Calculated properties

With r2SCAN, we obtain for GaZn<sub>2</sub>Sc (P4/mmm) a CIELAB lightness of 79, an a* value of 0.00, a b* of -4 and a metric chroma C*<sub>ab</sub> of 4.
Calculations on WTmSr<sub>2</sub>O<sub>6</sub> (C2/m) with r2SCAN+U shifted to the HSE06 gap yield a refractive index n (λ → ∞) of 2.11, an electronic part of the relative permittivity (ε<sub>el</sub>) of 4.45, a n at 589 nm of 2.19, a birefringence Δn at long wavelengths of 0.031, a birefringence Δn at 589 nm of 0.058 and a direct absorption onset at α = 1 μm⁻¹ of 2.80 eV.
Calculations on IrSrBa<sub>2</sub> (Immm) with r2SCAN+rVV10 yield a closest Ba–Ir contact distance of 3.01 Å and a closest Sr–Ir contact distance of 3.01 Å.
Calculations on NpAgFrSe<sub>3</sub> (Cmcm) with r2SCAN+rVV10 yield an electron effective mass m<sub>e</sub>* along the c direction of 2.6 m0 and a m<sub>e</sub>*[100] of 4.2 m0.
With r2SCAN, we obtain for MgLa<sub>2</sub>Si<sub>3</sub> (Fmmm) an average Bader volume per La atom of 24.7 Å^3, an average Bader volume per Mg atom of 8.6 Å^3 and an average Bader volume per Si atom of 27.2 Å^3.
With r2SCAN, we obtain for SnGaPd<sub>6</sub>Sr<sub>2</sub> (C2/m) a calculated band gap including spin-orbit coupling of 0.00 eV.
Calculations on Rh<sub>2</sub>Te<sub>3</sub> (R-3c) with r2SCAN yield a CIELAB lightness of 78, an a* value of -4, a b* of 0.00 and a metric chroma C*<sub>ab</sub> of 4.
With r2SCAN+rVV10, we obtain for Ag<sub>2</sub>CePbBr<sub>8</sub> (P-1) an atomic volume of 31.6 Å^3/atom.
With r2SCAN+rVV10, we obtain for LaAgTe2 (P2/m) a bulk modulus K of 38 GPa.
With r2SCAN+U, we obtain for CoLa<sub>4</sub>O<sub>8</sub> (Cmmm) an atomic volume of 13.8 Å^3/atom.
Calculations on ScTlCs<sub>2</sub>F<sub>6</sub> (Fm-3m) with r2SCAN yield a calculated lowest direct bandgap of 5.80 eV and a calculated band gap including spin-orbit coupling of 5.19 eV.
With r2SCAN, we obtain for tI32-BaGe<sub>3</sub> a bulk modulus K of 47 GPa.